ωB97X-D3(BJ) predicts that the gas-phase insertion MoOCl3 + SiF2 → MoO(SiClF2)Cl2 has a Mo···Cl separation in the product after cleavage of this bond of 3.69 Å, a MBO(Mo···Cl) for the cleaved bond in the product of 0.05, a Mo-Si distance in the product (new bond) of 2.47 Å, a Mayer's bond order for the new molybdenum-silicon bond in the reaction product of 0.97, a Si-Cl distance in the product (new bond) of 2.02 Å and a Mayer's bond order for the new silicon-chlorine bond in the reaction product of 1.22.
ωB97X-D3(BJ) predicts that the MoOCl4···CH3CH2OH precursor complex on the gas-phase protolysis pathway to MoO(CH3CH2O)Cl3 + HCl (multiplicity: singlet) has a Mo-Cl bond length (bond that breaks during the reaction) of 2.31 Å, a bond order (Mayer) of the Mo–Cl bond broken on going from reactants to products of 1.03, a H-O bond length (bond that breaks during the reaction) of 0.97 Å, a bond order (Mayer) of the H–O bond broken on going from reactants to products of 0.94, a r(Mo–O) for the bond made in the reaction of 2.39 Å and a Mayer bond order for the molybdenum–oxygen bond established in the course of the reaction of 0.24.